Simulation summary

We ran optB88-vdW//rev-vdW-DF2 on the dissociation of adsorbed N2O into adsorbed NO and N on CH3-precovered Ru(0001) (5.9 CH3 per nm²) (surface cell area 1.02 nm²) (remark: not checked against measurements) and found that its reaction energy (each species adsorbed separately) is -2.02 eV.
When CH3CH2I* → CH2CH2I* + H* on Ir(111) precovered with 11.6 F/nm² (surface cell area 1.03 nm²) is calculated with rev-vdW-DF2 (remark: not checked against measurements), the reaction energy (each species adsorbed separately) is -0.01 eV.
When cleavage of CH4* into CH3* and H* on CoAl(110) with Al/Co termination and 7.7 preadsorbed CH3 per nm² (surface cell area 0.91 nm²) is calculated with RPBE//rev-vdW-DF2 (remark: not checked against measurements; the program warned about an electronic state), the reaction energy (each species adsorbed separately) is 1.38 eV.
We ran RPBE//rev-vdW-DF2 on Al(C2H5)3Cl(ads) → Al(C2H5)2Cl(ads) + C2H5(ads) on NiAl(100) with Al termination (remark: this method puts whole depositions too far uphill) and found that its reaction energy (each species adsorbed separately) is -0.85 eV.
We ran RPBE//r2SCAN+rVV10 on the reaction O-H* + InMe2(dmp) → O-InMe(dmp)* + CH4 (first ligand exchange; dmp = 3-dimethylaminopropyl) on InGaZnO4 (amorphous, OH coverage 6.9 nm⁻²) (1.16 nm² supercell) (remark: not checked against measurements; one patch of a glass that a learned potential made) and found that its reaction energy (from the separated reactants to the separated products) is -1.15 eV, its reaction energy (from the separated reactants to the adsorbed products, before desorption) is -0.99 eV and its desorption energy of the gaseous product is -0.16 eV.
We ran RPBE//r2SCAN+rVV10 on the reaction C2H5* → H* + C2H4(g) (β-hydride elimination; the group's β H atom goes to a surface As atom that is bonded to its site) at two atoms of one trimer (As-C2H5 and bare As) on otherwise clean GaAs(111)B-2×2 (1.66 nm² surface cell) (remark: not checked against measurements; other bonds change too; the surface rearranged as it relaxed) and found that its reaction energy (to the separated products) is 0.78 eV, its reaction energy (to the adsorbed products, before desorption) is 0.90 eV and its desorption energy of the gaseous product is -0.13 eV.
When AlF* + H* → HF* + Al* on Ni2Al3(10-11) (Al termination) is calculated with RPBE//rev-vdW-DF2 (remark: this method puts whole depositions too far uphill), the reaction energy (each species adsorbed separately) is 2.03 eV.
We ran optB88-vdW//rev-vdW-DF2 on the reaction SiClI* → SiCl* + I* on Si/Ti-terminated C54-TiSi2(131) (axes a < b < c) (remark: not checked against measurements) and found that its reaction energy (each species adsorbed separately) is -0.08 eV.